the reaction RuHOF3* + H* → RuOF3* + H2* on Ru(0001) was studied in optB88-vdW//rev-vdW-DF2 (remark: this method puts whole depositions too far uphill), where its energy change of the surface reaction, each species adsorbed on its own equals 0.23 eV.